SeTe3VW (P3m1) was studied in optB88-vdW, where its net spin moment equals 0.14 μB per atom. OV (R-3m) (uniaxial [0001] strain of +1%) was studied in GGA-PBE, where its net spin moment equals 0.00 μB per atom. FePd3 (Pmmm) (in the FeCo3 lattice) was studied in WC, where its net spin moment equals 0.85 μB per atom. In the lab, unstrained FePd3 (Cu3Au type, Pm-3m) shows a saturation moment per atom of 1.06 μB (300 K). CrNiSe2 (P-3m1) (at 7.5 GPa) was studied in HSE06, where its net spin moment equals 0.50 μB per atom. Within PBE+D3(BJ), Se2Te2VW (P3m1) is found to have a net spin moment of 0.14 μB per atom. Co2CuRu (P-6m2) was studied in r²SCAN, where its net spin moment equals 0.90 μB per atom. A sheet of Cr3CoS4Br4 (+2.4% uniaxial strain along a shortest lattice vector) was studied in PBE+U, where its net spin moment equals 0.92 μB per atom. Within LDA, a sheet of HfVS4 is found to have a net spin moment of 0.14 μB per atom.